Computed values

| Formula | Symmetry | Functional | ΔH_mix relative to HfSeH2 (R3m) and ZrSeH2 (R3m) [meV atom⁻¹] |
|---|---|---|---|
| ZrHfSe2H4 | Pm, no. 6 | DFT (PBEsol) | -0.699 |
| ZrHf3Se4H8 | R3m, no. 160 | AM05 | -0.286 |